Simulation summary

| crystal | method | remark | energy change on adsorbing a free atom at the step's foot (negative if bound) [eV] |
|---|---|---|---|
| lone Ag adatom at a step of Cu(100) whose edge runs along a close-packed row | DFT (PBEsol) | the same calculation in r2SCAN+rVV10 missed its lab check on metal adatoms | -3.153 |
| single Rh adatom at a B-type step on Rh(111) with Mg in every other edge site | DFT (PBEsol) | the same calculation in r2SCAN+rVV10 missed its lab check on metal adatoms; the adatom is metastable, as it's lower once it enters or rearranges the surface; the added element's arrangement is assumed | -5.881 |
| lone Ni adatom at a step of Mo(110) whose edge runs along a close-packed row | DFT (PBEsol) | the same calculation in r2SCAN+rVV10 missed its lab check on metal adatoms | -5.714 |
| a single Ru adatom at a B step (with a triangular microfacet), with Ti in every third site of its edge, of Ru(0001) | RPBE | the same calculation in r2SCAN+rVV10 missed its lab check on metal adatoms; the adatom is metastable, as it's lower once it enters or rearranges the surface; functionals disagree on its spin; the added element's arrangement is assumed | -5.215 |
| single Ir adatom at a B-type step on Ir(111) with Si in every other edge site | DFT (PBEsol) | the same calculation in r2SCAN+rVV10 missed its lab check on metal adatoms; the adatom is metastable, as it's lower once it enters or rearranges the surface; the added element's arrangement is assumed | -7.597 |